Simulation summary

According to PET-OMAD-S (machine-learned potential), SnSi2CGe2 (Imm2) (+2.4% [010] uniaxial strain) has an atomic volume of 19.2 Å³ per atom.

According to GGA-PBE, HfWN2 (P-6m2) has an atomic volume of 11.0 Å³ per atom.